r2SCAN predicts that Ti substituting for Si at the Σ3 (112)[1-10] symmetric tilt grain boundary in fluorite CoSi2 (2.89 solute atoms per nm²) has a shortest Ti-Co distance of 2.37 Å, a shortest Ti-Si distance of 2.53 Å, a Bader charge of the Ti solute of 1.41 e and an expansion normal to the boundary, relative to the clean one of 0.07 Å.